DFT results

Compound	Symmetry	Theory	Result
Ga₂IBr	#38	r2SCAN+rVV10	theoretical density 4.51 g/cm^3; decomposition energy ΔEd (compound minus competing phases) 0 meV/atom; cohesive energy Ec 2.75 eV atom⁻¹
Tc₄O₁₁F₆	#2	r2SCAN+rVV10 with independent particles and HSE06's gap, at long wavelengths	Δn(ω→0) in the IPA 0.306; index of refraction n(λ → ∞) at the independent-particle level 2.20